Crystal & Case & Functional & Remark & Reaction energy of the ligand's uptake [eV] \\
\hline
fluorinated m-ZrO$_{2}$(-111) with 18.0 F/nm² & reaction Zr(py)* + pyridine(g) → Zr(py)2* (py = pyridine) at a top Zr atom (originally bonded to 6 F; already out on the surface, 6.4 Å from its lattice site), rebuilt surface, 1.33 nm² simulation cell & ωB97M-V//r²SCAN+rVV10 & not checked against measurements; crowded by its periodic images; includes a rearrangement of the surface; the surface has many rebuilt forms, and lower ones may exist; the surface is metastable, as it has a lower form & -1.84 \\
6-fold site of α-AlF$_{3}$(01-12) & reaction Al* + F* + H2(g) → AlH* + HF(g) at a top Al atom (originally bonded to 6 F), simulation cell with a 1.92 nm² cross-section parallel to the surface & ωB97M-V//r²SCAN+rVV10 & not checked against measurements & 1.85 \\